crystal & space group & system & theory & remark & energy of formation [eV] \\
\hline
InGa3Sb4 & R3m & neutral Sb vacancy (site 8 of 8), 48-atom cell, from the pure elements & SOGGA & doubtful: it includes the strain energy of another functional's geometry & 2.73 \\
Th7Te12 & P-6 & neutral Te interstitial, 38-atom cell, Te-rich & DFT-HSE06 & doubtful: it includes the strain energy of another functional's geometry & 1.71 \\
CaLaY2Ru & P4/mmm & neutral La monovacancy (V_La), supercell size: 30 atoms, reference: pure elements & DFT-PBEsol & - & 2.02 \\
ordered Cd0.75Zn0.25S & R3m & neutral Zn self-interstitial (Zn_i), supercell size: 32 atoms, reference: pure elements & MACE-MPA-0 (machine-learned potential) & - & 1.91 \\
ordered Hf0.75Ti0.25Ir3 & P4/mmm & neutral Ir monovacancy (V_Ir) (site 4 of 5), supercell size: 32 atoms, reference: pure elements & MACE-MPA-0 (machine-learned potential) & - & 2.48 \\
NbIr8 & I4/mmm & neutral Nb-on-Ir antisite (Nb_Ir) (next to 11 Ir and 1 Nb), Nb-rich environment, 27 atoms per supercell & SCAN & doubtful: it includes the strain energy of another functional's geometry & -1.76 \\
ordered InAs0.25Sb0.75 & I-42m & neutral As-on-Sb antisite (As_Sb) (site 1 of 2), supercell size: 32 atoms, reference: pure elements & SevenNet-l3i5 (machine-learned potential) & - & -0.14 \\
PdZn5 & P-62m & neutral Pd monovacancy (V_Pd), Pd-rich environment, 36 atoms per supercell & DFT-PBEsol & - & 2.00 \\
Y3Ir7B2 & C2/m & neutral Ir vacancy (6-fold site), 36-atom cell, from the pure elements & DFT-HSE06 & doubtful: it includes the strain energy of another functional's geometry & 2.62 \\
PdNb2Se6 & C2/m & neutral Se vacancy (site 3 of 3), 27-atom cell, from the pure elements & DFT (LDA) & doubtful: it includes the strain energy of another functional's geometry & 1.85 \\
TiNb2Ru6Al3 & I4/mmm & neutral Ru-on-Nb antisite, 24-atom cell, from the pure elements & SevenNet-0 (machine-learned potential) & - & 1.85 \\
MgPd4Zn2Ga & P4/mmm & neutral Ga-on-Zn antisite (Ga_Zn) (next to 4 Mg and 8 Pd), supercell size: 32 atoms, reference: pure elements & DFT-HSE06 & doubtful: it includes the strain energy of another functional's geometry & -0.10 \\
Cu2Cr3AsS8 & R-3m & neutral Cr vacancy, 28-atom cell, from the pure elements & DFT-PBEsol & - & 3.77 \\
Ca2MgPt7P3 & I-4m2 & neutral Mg self-interstitial (Mg_i), supercell size: 26 atoms, reference: pure elements & optB86b-vdW & doubtful: it includes the strain energy of another functional's geometry & -0.13 \\
Mn6FeGaN2 & Fm-3m & neutral Ga-on-Mn antisite, 40-atom cell, from the pure elements & DFT-PBEsol & doubtful & 2.31 \\
AuAg12In2Sn & P4mm & neutral Au self-interstitial (Au_i), supercell size: 32 atoms, reference: pure elements & DFT-PBEsol & - & 2.67 \\